gaseous MoO(OMe), name: methoxooxomolybdenum
functional: ωB97M-V//ωB97X-D3(BJ)
spin degeneracy of the electronic ground state: 4